DFT results

Q: What does HSE06@PBE give for Mg3Zn5O8 (space group Pm) (+2% uniaxial strain along [001])?
A: The computed bandgap is 3.35 eV.